We ran PBEsol on a single Ir adatom at a close-packed step of Nb(110) (remark: the adatom is metastable, as it's lower once it enters or rearranges the surface) and found that its energy at the step's foot relative to the terrace is -0.778 eV. We ran r2SCAN+rVV10 on a single Mn adatom at a B step (with a triangular microfacet) of Ir(111) and found that its energy at the step's foot relative to the terrace is -0.739 eV. We ran PBEsol on one adsorbed iridium atom at a step with a triangular microfacet (B type) on the (111) surface of gold (remark: the adatom is metastable, as it's lower once it enters or rearranges the surface; functionals disagree on its spin) and found that its energy at the step's foot relative to the terrace is -1.253 eV.